DFT results

crystal, symmetry, case, theory, remark, result
TiTaIn2, No. 123, -, PBEsol, -, computed band gap 0.0 eV
KTlS, P3m1, -, GW (G₀W₀@HSE06), -, computed smallest direct gap 2.829 eV
ordered BaSi0.5Ge0.5Se3, No. 5, -, TM, -, computed band gap 1.5 eV
PdNi2Zn3, P4/mmm, -, HSE06, -, density of states within about 0.4 eV of the Fermi level 0.251 states/eV per atom
D03 Mg3Y, No. 225, -, HISS, -, computed band gap 0.0 eV
CsMg4P2As, No. 123, -, SevenNet-0+D3(BJ) (machine-learned potential), -, lowest optical phonon at the zone centre (negative if imaginary) 39.20 cm⁻¹
ordered CdS0.25Se0.75, No. 31, under 4.5 GPa, Stillinger-Weber (force field), -, volume 25 Å³/atom
Cs2BaCaZnSe4, No. 8, -, HSE06, -, computed band gap 2.5 eV
PdSeO3, No. 11, (001) plane strained biaxially by -2.4%, rVV10, without LO-TO splitting, highest zone-center phonon frequency 699 cm-1
MgTaNi2, No. 123, -, HSE03, -, density of states within about 0.2 eV of the Fermi level 0.314 states/eV per atom; mean Fermi velocity 5.803 10⁵ m/s
Zn2SnSe4, No. 121, -, r2SCAN, -, volume 26 Å³/atom
TiAl, No. 221, at the lattice parameters of FeAl, r2SCAN, -, density of states within about 0.2 eV of the Fermi level 0.615 states/eV per atom; mean Fermi velocity 4.294 10⁵ m/s
Rb3AgBr2, No. 139, -, r2SCAN, without LO-TO splitting, highest zone-center phonon frequency 85 cm-1
V2HfWS8, Pmm2, on the lattice of V2TiWS8, r2SCAN+D3(BJ), -, mean distance to the nearest neighbour 2.377 Å; mean distance from the Hf site to its 6 nearest neighbours 2.475 Å
CuAuHgSiSe4, No. 82, -, r2SCAN+D3(BJ), doubtful: the cell and its end members may not have kept one structure, energy of mixing from Cu2HgSiSe4 and Au2HgSiSe4 in the I-42m structure -1.903 meV/atom
Te4Sb3AsCl4, No. 8, (001) plane strained biaxially by -3%, DD-RSH-CAM, -, computed band gap 1.1 eV
ordered Mg0.5Hg0.5S, No. 166, -, vdW-DF-C09, -, formation energy -0.9 eV/atom
ordered In0.2Ga0.8Sb0.4As0.6, No. 160, -, r2SCAN, without LO-TO splitting, highest zone-center phonon frequency 255 cm-1
ordered Mg0.75Cd0.25S0.25Te0.75, No. 160, -, PET-OMat-S (machine-learned potential), -, shear modulus (Hill average) 12.89 GPa; Young's modulus (Hill average) 34.63 GPa; elastic constant C11 60.02 GPa; elastic constant C12 29.61 GPa; elastic constant C13 24.01 GPa; elastic constant C33 56.21 GPa
Y2AlC, R-3m, -, LDA (VWN), -, computed band gap 0.0 eV
ordered Mo0.25W0.75Se2, No. 187, -, r2SCAN+rVV10, without LO-TO splitting, highest zone-center phonon frequency 334 cm-1
Hf2N2S, P-3m1, -, HSE06, doubtful: it includes the strain energy of another functional's geometry, formation energy -1.9 eV/atom
ordered Cs0.5Rb0.5In0.5Ga0.5O2, No. 82, -, MGGAC, -, computed band gap 3.3 eV
TiCo2Al, No. 225, at the lattice parameters of TiAg2Al, MACE-MPA-0 (machine-learned potential), without LO-TO splitting, highest zone-center phonon frequency 180 cm-1